DFT results

Compound & Space group & Functional & Remark & Enthalpy of formation [eV/atom] & measured \\
\hline
monoclinic Ti2IClBr4 & Pm, monoclinic & rev-vdW-DF2 & - & -1.54 & - \\
rhombohedral Ga5N4 & R-3m, rhombohedral & r2SCAN & doubtful: it includes the strain energy of another functional's geometry & -0.07 & - \\
trigonal MgZn5S4Se2 & P3m1, trigonal & r2SCAN & - & -1.02 & - \\
trigonal TlCdAsCl6 & P312, trigonal & LDA & - & -1.01 & - \\
Ta2NbIrNi2 & I4mm & SOGGA & - & -0.28 & - \\
monoclinic Ca2SrWO6 & C2/m, monoclinic & PBEsol & - & -2.79 & - \\
tetragonal YVSe4 & I41/amd, tetragonal & MS2 & doubtful: it includes the strain energy of another functional's geometry & -1.03 & - \\
tetragonal WCu2 & I4/mmm, tetragonal & HSE06 & - & 0.36 & - \\
rhombohedral Lu2SnN & R-3m, rhombohedral & BEEF-vdW & - & -1.09 & - \\
monoclinic Al2Si2S5O & Cm, monoclinic & LAK & - & -1.17 & - \\
monoclinic HgBeS2 & Cm, monoclinic & BEEF-vdW & - & -0.51 & - \\
orthorhombic Ca3SnF2 & Cmcm, orthorhombic & PET-MAD-S 1.6 (machine-learned potential) & - & -2.49 & - \\
orthorhombic InB4N5 & Imm2, orthorhombic & PET-OMat-S (machine-learned potential) & - & -0.60 & - \\
V2ZnN & R-3m & HSE06 & doubtful: it includes the strain energy of another functional's geometry & -0.68 & - \\
rhombohedral ordered CdS0.25Se0.75 & R3m, rhombohedral & MACE-MPA-0 (machine-learned potential) & - & -0.63 & - \\
orthorhombic TaSi2C3 & Imm2, orthorhombic & HSE06 & - & 0.07 & - \\
rhombohedral Hf2PdN & R-3m, rhombohedral & HSE06 & doubtful: it includes the strain energy of another functional's geometry & -1.17 & - \\
trigonal CaSn2Te3 & P-3m1, trigonal & PBEsol & - & -0.71 & - \\
tetragonal Y2O2BrI & P4mm, tetragonal & MACE-MPA-0+D3(BJ) (machine-learned potential) & doubtful: it relaxed to a cell whose proportions differ from the given one's by over 8% & -3.12 & - \\
AuSnBi & F-43m & rev-vdW-DF2 & - & -0.03 & - \\
orthorhombic Ba2HfTiRh2Sb4 & C222, orthorhombic & r2SCAN & - & -0.82 & - \\
monoclinic Fr2RbK3H6 & Cm, monoclinic & PBEsol & - & -0.16 & - \\
rhombohedral Cs2SN2 & R-3m, rhombohedral & PBEsol & - & -0.64 & - \\
tetragonal SrZn4 & I4/mmm, tetragonal & SevenNet-l3i5 (machine-learned potential) & - & -0.18 & - \\
orthorhombic TiV3C4 & Pmm2, orthorhombic & r2SCAN+rVV10 & doubtful: it includes the strain energy of another functional's geometry & -0.10 & - \\
W3Mo & Pm-3n & HSE06 & doubtful: it includes the strain energy of another functional's geometry & 0.15 & - \\
tetragonal Mg4AuTl & I422, tetragonal & r2SCAN+rVV10 & - & -0.15 & - \\
tetragonal CaAuAgGe2 & I-4m2, tetragonal & r2SCAN+rVV10 & - & -0.40 & - \\
orthorhombic CaZn4Se4Te & Imm2, orthorhombic & WC & - & -0.75 & - \\
tetragonal Cs2GeCl5I & I4mm, tetragonal & r2SCAN+D3(BJ) & - & -1.62 & - \\
rhombohedral calcium hafnate & R-3, rhombohedral & LDA & doubtful: it includes the strain energy of another functional's geometry & -3.79 & CaHfO3 (Pnma): formation enthalpy -433 kcal/mol, or -3.755 eV/atom (298 K) \\
tetragonal GaSb4P2As3 & I-4m2, tetragonal & PBEsol & - & 0.22 & - \\